{"compound": "fluorinated (-111)-oriented slab of monoclinic ZrO2 with 18.0 × 10¹⁴ fluorine atoms per cm²", "system": "reaction Zr(CH3COO)3* + F* + CH3COOH(g) → Zr(CH3COO)4* + HF(g) at a top Zr atom (originally bonded to 6 F; already out on the surface, 6.4 Å from its lattice site), reconstructed surface, 1.33 nm² cell", "method": "HSE06-D3(BJ)//r2SCAN+rVV10", "remark": "not checked against measurements; includes a rearrangement of the surface; the surface has many rebuilt forms, and lower ones may exist; the surface is metastable, as it has a lower form", "ΔE of ligand uptake [eV]": 0.12}